DFT results

amorphous InGaZnO4, O atom (neighbours In at 2.13 Å (which has 5 O), Ga at 2.17 Å (5 O), In at 2.21 Å (5 O), In at 2.25 Å (6 O); 2.35 Å from the defect) at an O vacancy (charge +2; the missing O was bonded to 3 In and 1 Zn; nearest metals In at 2.2 Å, In at 2.4 Å, Zn at 2.5 Å, In at 2.5 Å and Zn at 3.1 Å), 1 eV broadening, energy scale calibrated to ZnO's measured peak
functional: LAK with a full core hole on r²SCAN geometries
remark: such values missed their lab check; a learned potential made the glass
oxygen K-edge photoabsorption onset (defined by σ reaching 0.25 Mb): 531.26 eV
E_centroid (O K-edge XAS, 528–548 eV): 538.12 eV
O K-edge NEXAFS peak position (1st of 2): 532.3 eV
energy of the 2nd of 2 peaks in the O K-edge XANES: 538.9 eV

amorphous InGaZnO_x (In/Ga/Zn molar ratio 10/1/1), mean spectrum of 32 random O atoms, defect-free, 1 eV broadening, energy axis calibrated against the measured ZnO peak
functional: r²SCAN with half a core hole
remark: such values missed their lab check; a learned potential made the glass
oxygen K-edge photoabsorption onset (defined by σ reaching 0.25 Mb): 531.26 eV
E_centroid (O K-edge XAS, 528–548 eV): 538.45 eV
O K-edge NEXAFS peak position (1st of 3): 533.4 eV
energy of the 2nd of 3 peaks in the O K-edge XANES: 535.7 eV
position of the 3rd of 3 oxygen K-edge X-ray absorption peaks: 538.1 eV

amorphous InGaZnO_x (In/Ga/Zn molar ratio 2/1/1), O atom (neighbours Ga at 1.83 Å (which has 4 O), Zn at 1.94 Å (4 O), In at 2.10 Å (5 O); 3.05 Å from the defect) at an O vacancy (charge +2; the missing O was bonded to 1 In, 2 Ga and 1 Zn; nearest metals Ga at 2.1 Å, Ga at 2.2 Å, In at 2.7 Å, Ga at 3.0 Å and Zn at 3.1 Å), 1 eV broadening applied, energy calibrant: measured ZnO peak
functional: r²SCAN with a full core hole
remark: such values missed their lab check; a learned potential made the glass; includes a lasting rearrangement of the glass
oxygen K-edge photoabsorption onset (defined by σ reaching 0.25 Mb): 531.85 eV
E_centroid (O K-edge XAS, 528–548 eV): 538.53 eV
O K-edge NEXAFS peak position (1st of 4): 534.0 eV
energy of the 2nd of 4 peaks in the O K-edge XANES: 535.7 eV
position of the 3rd of 4 oxygen K-edge X-ray absorption peaks: 538.6 eV
E_peak (O K-edge XAS, peak 4 of 4): 546.3 eV

amorphous In-Ga-Zn oxide (In:Ga:Zn = 1:3:6), random O atom, defect-free
functional: LAK with a full core hole on r²SCAN geometries
remark: such values missed their lab check; a learned potential made the glass
arithmetic mean of the oxygen K-edge onsets of 32 sites (defined at 0.25 Mb, 1 eV spectral broadening, energy axis calibrated with the measured ZnO peak): 532.24 eV
O K-edge onset (σ = 0.25 Mb, 1 eV broadening, calibrated to expt. ZnO peak, min. of 32 sites): 531.38 eV
maximum O K-edge absorption onset over 32 sites (cross-section threshold 0.25 Mb, 1 eV broadening, calibrated to the measured ZnO peak): 533.22 eV
1σ scatter of the O K-edge XAS onset over 32 sites: 0.44 eV
O K-edge absorption onset averaged over the 4 sites bonded to 2 Ga and 1 Zn (0.25 Mb threshold, 1 eV broadening, calibrated to the measured ZnO peak): 532.49 eV
O K-edge absorption onset averaged over the 3 sites bonded to 1 Ga and 2 Zn (0.25 Mb threshold, 1 eV broadening, calibrated to the measured ZnO peak): 532.24 eV

amorphous In-Ga-Zn oxide (In:Ga:Zn = 3:1:1), O atom (neighbours In at 2.11 Å (which has 6 O), In at 2.13 Å (6 O), In at 2.14 Å (6 O), In at 2.40 Å (6 O)), defect-free, quenched sample 3, 1 eV broadening, energy scale calibrated to ZnO's measured peak
functional: LAK with a full core hole on r²SCAN geometries
remark: such values missed their lab check; a learned potential made the glass
oxygen K-edge photoabsorption onset (defined by σ reaching 0.25 Mb): 531.53 eV
E_centroid (O K-edge XAS, 528–548 eV): 538.27 eV
O K-edge NEXAFS peak position (1st of 2): 533.7 eV
energy of the 2nd of 2 peaks in the O K-edge XANES: 539.2 eV